Task: estimate the r2SCAN0 result for bcc cesium.
Answer: unit-cell parameter a 6.296 Å
Measurements on Cs (Im-3m) find a = 6.05 Å (bcc, equilibrium value at absolute zero).